Computed values

Crystal	System	Method	Remark	Result
wurtzite gallium nitride	Cd_Ga–Fᵢ complex, charge -1, spin 1/2, about C1 symmetry, nucleus: Ga with 4 N at 1.94 to 1.96 Å, 1.96 Å from the atom with the most spin	PBEsol on HSE06 geometries	the isotropic part lacks core polarization	gallium-69 contact hyperfine constant -70.0 MHz; axial hyperfine coupling constant b of ⁶⁹Ga (with A∥ = a + 2b) -1.82 MHz
amorphous indium-gallium oxide (1:5 In:Ga)	O atom (neighbours Ga at 1.85 Å (which has 4 O), Ga at 1.87 Å (4 O), Ga at 2.04 Å (5 O); 2.33 Å from the defect) at interstitial H (charge -1; as H on metal; nearest metals Ga at 1.5 Å, Ga at 2.7 Å, Ga at 2.9 Å, In at 3.2 Å and Ga at 3.3 Å)	HSE06 ΔSCF on r²SCAN geometries	not checked against measurements; a learned potential made the glass; usually not the lowest form at this charge; includes a lasting rearrangement of the glass; without the cell's charged background, about 0.2 eV higher per unit of positive charge	O 1s BE shift vs. mean O BE of the defect-free film -0.22 eV